DFT results

Calculations on the reaction O-H* + O-GaMe2* → (O)2GaMe* + CH4 (later ligand exchange; following O-H* + GaMe3 → O-GaMe2* + CH4; the grafted Ga is bonded to two O of the surface) on hydroxylated monoclinic HfO2(001) surface bearing 7.6 bridging OH per nm² (1.06 nm² cell) with rev-vdW-DF2//r2SCAN+rVV10 (remark: not checked against measurements; may be largely strain) yield an energy of the separated products relative to the initial state of 0.32 eV, an energy change to the adsorbed products, before desorption of 0.11 eV and an E_des of the gas-phase product of 0.22 eV.
With r²SCAN, we obtain for an extra N atom in amorphous Al60Ti40 (mean over cells, at the highest saddle of the easiest endless path) (remark: a learned potential made the glass) a distance from N to the nearest host atom of 1.86 Å and a first-shell coordination number of N of 4.7.